Calculated properties

hexagonal gallium nitride, Fe_Ga–Zn_Ga center, charge 0, spin 2, about C1 symmetry, nucleus: Ga with 4 N at 1.94 to 1.98 Å, 3.2 Å from the atom with the most spin
functional: r2SCAN on HSE06 geometries
⁶⁹Ga quadrupolar coupling constant CQ: 11.5 MHz
N↑ − N↓ in the atom's Voronoi cell: 0.012 electrons